* P at the Σ27 (115)[1-10] symmetric tilt grain boundary in fcc Cu, substituting for Cu 3.1 Å from the boundary plane, one solute atom per 1.00 nm²: r2SCAN (remark: this method missed its lab check) segregation energy from substitutional solution in bulk copper (negative when the solute is bound) -0.25 eV